Calculated properties

[r2SCAN] Ru in P63/mmc, free-standing 2.99 nm thick (0001) film, 14 atomic layers, with 7.9 F atoms/nm² adsorbed in an ordered layer on the top face: density of states at the Fermi energy per conductor atom = 0.911 states/(eV atom)
[PBEsol] TiAl3 in I4/mmm, randomly distributed N interstitials, D022 structure, 6.2 per 100 lattice sites: DOS at E_F = 0.36 states/(eV atom)